Calculated properties

According to r2SCAN+rVV10, HfO2, tetragonal, S.G. P42/nmc, 12.5% of cation sites occupied by Ce (epitaxial constraint: polar phase (001), biaxial strain 0%, orientation of lowest energy for this phase, 1 SQS, Hf28Ce4O64) (remark: not checked against measurements; the tetragonal cell is distorted, and is tetragonal only on average) has an orientationally averaged ε_∞ of 5.03.